Computed values

| Crystal | Functional | Remark | Harmonic Gibbs free energy of adsorption at 10 Pa and 200 °C [eV] | Harmonic Gibbs free energy of adsorption at 10 Pa and 300 °C [eV] | Harmonic Gibbs free energy of adsorption at 10 Pa and 400 °C [eV] |
|---|---|---|---|---|---|
| SiH₂(CH₃)₂_ads on molybdenum (110) | optB88-vdW//rev-vdW-DF2 | the same calculation in rev-vdW-DF2 missed its lab check on binding energies; some starts fell apart, so it may be short-lived | -0.78 | -0.53 | -0.27 |